Simulation summary

Crystal & Symmetry & System & Method & Remark & Overall reaction energy per atom removed [eV] \\
\hline
bulk Cu2O & Pn-3m & etch reaction 1/2 Cu2O(s) + Htfac(g) → Cu(tfac)(g) + 0.5 H2O(g) (tfac = trifluoroacetylacetonate) & RPBE//r²SCAN+rVV10 & only r2SCAN+rVV10 has a lab check's verdict & 1.20 \\
fluorinated monoclinic HfO2(-111), with 18.3 F per nm² & - & reaction Hf* + 4 F* + 2 NH3(g) → Hf vacancy + HfF4(NH3)2(g) at a top Hf atom (originally bonded to already come out onto the surface, 6.3 Å from its site, and has 6 F), in a rebuilt form of the surface, 1.31 nm² cell & HSE06-D3(BJ)//r²SCAN+rVV10 & not checked against measurements; the surface has many rebuilt forms, and lower ones may exist; the surface is metastable, as it has a lower form & 0.74 \\
Al2O3(s) & R-3c & etch reaction 1/2 Al2O3(s) + 3 HCl(g) + 2 CO(g) → AlCl3(CO)2(g) + 1.5 H2O(g) & HSE06-D3(BJ)//r²SCAN+rVV10 & only r2SCAN+rVV10 has a lab check's verdict; the last uptake includes an O atom's return to its site & 0.65 \\
(110)-oriented ZnF2 surface & - & reaction Zn* + 2 F* + 2 CH3OH(g) → Zn vacancy + Zn(OCH3)2(g) + 2 HF(g) at a top Zn atom (originally bonded to 5 F), 1.65 nm² cell & HSE06-D3(BJ)//r²SCAN+rVV10 & r2SCAN+rVV10 missed its lab check on which materials etch & 4.36 \\
five-coordinate site of α-AlF3(01-12) & - & reaction Al* + 3 F* + pyridine(g) → Al vacancy + AlF3(py)(g) (py = pyridine) at a top Al atom (originally bonded to 5 F), 1.92 nm² cell & r²SCAN+rVV10 & not checked against measurements & 3.69 \\
bulk HfF4 & C2/c & etch reaction HfF4(s) + CH3SH(g) → HfF3(SCH3)(g) + HF(g) & HSE06-D3(BJ)//r²SCAN+rVV10 & only r2SCAN+rVV10 has a lab check's verdict & 3.24 \\
LaF3(s) & P-3c1 & etch reaction LaF3(s) + 3 H(Me2amd)(g) → La(Me2amd)3(g) + 3 HF(g) (Me2amd = N,N'-dimethylacetamidinate) & ωB97M-V//r²SCAN+rVV10 & only r2SCAN+rVV10 has a lab check's verdict & 6.40 \\
Cl-terminated m-HfO2(-111) (9.2 Cl nm⁻²) & - & reaction Hf* + 4 Cl* + N2H4(g) → Hf vacancy + HfCl4(N2H4)(g) at a top Hf atom (originally bonded to 4 O and 3 Cl), 1.31 nm² cell & HSE06-D3(BJ)//r²SCAN+rVV10 & not checked against measurements; includes the strain of a crowded layer; may include a rearrangement of the surface & 0.81 \\
(001)-oriented SnF4 surface & - & reaction Sn* + 4 F* + Hhfac(g) → Sn vacancy + SnF3(hfac)(g) + HF(g) at a top Sn atom (originally bonded to 6 F), 1.65 nm² cell & HSE06-D3(BJ)//r²SCAN+rVV10 & r2SCAN+rVV10 missed its lab check on which materials etch & 3.88 \\
amorphous ZrF4 & - & reaction Zr* + 4 F* + SiCl4(g) → Zr vacancy + ZrF3Cl(g) + SiFCl3(g) at a top Zr atom (originally bonded to 6 F), 1.39 nm² cell & r²SCAN+rVV10 & this method missed its lab check on which materials etch; one site of one small amorphous model & 2.63 \\
(10-14)-oriented NiCl2 surface & - & reaction Ni* + 2 Cl* + PF3(g) → Ni vacancy + NiCl2(PF3)(g) at a top Ni atom (originally bonded to 5 Cl), 1.44 nm² cell & HSE06-D3(BJ)//r²SCAN+rVV10 & not checked against measurements; another spin state is close in energy & 2.72 \\
(01-12)-oriented InF3 surface & - & reaction In* + 3 F* + 2 Hacac(g) → In vacancy + InF(acac)2(g) + 2 HF(g) at a top In atom (originally bonded to 6 F), 1.17 nm² cell & RPBE//r²SCAN+rVV10 & r2SCAN+rVV10 missed its lab check on which materials etch & 2.65 \\